Simulation summary

At the r2SCAN meta-GGA level, Ba3CaAl8 (space group Pmma, orthorhombic) shows a magnetic moment of 0.00 μ_B/atom.
According to r2SCAN meta-GGA, ScZrP2 (space group I4_1/amd, tetragonal) has a magnetic moment of 0.00 μ_B/atom.
At the r2SCAN meta-GGA level, Sr3VO5 (space group P4/ncc, tetragonal) (remark: the magnetic order is undecided) shows a magnetic moment of 0.11 μ_B/atom.
At the r²SCAN+U level, W2O5 (space group C2/c) shows a magnetic moment of 0.00 μ_B/atom.
At the r2SCAN meta-GGA level, Fe2Al5 (space group P63/mmc) shows a magnetic moment of 0.00 μ_B/atom.
At the r2SCAN meta-GGA level, Pd5Ge2 (space group C2/c, monoclinic) shows a magnetic moment of 0.00 μ_B/atom.
At the DFT (PBEsol) level, Ti2Nb3S4 (space group C2/m, monoclinic) shows a magnetic moment of 0.00 μ_B/atom.
At the r2SCAN meta-GGA level, La2Pd3Ga7 (space group P-6m2, hexagonal) shows a magnetic moment of 0.00 μ_B/atom.
At the r2SCAN meta-GGA level, TiW2Si3O14 (space group C2, monoclinic) shows a magnetic moment of 0.00 μ_B/atom.
At the r2SCAN meta-GGA level, La4SiTe3 (space group Cmmm) shows a magnetic moment of 0.00 μ_B/atom.
At the r2SCAN meta-GGA level, HfRe3N6 (space group P6_3/mcm, hexagonal) shows a magnetic moment of 0.00 μ_B/atom.
According to r2SCAN meta-GGA, ZnBeS2 (space group F-43m) has a magnetic moment of 0.00 μ_B/atom.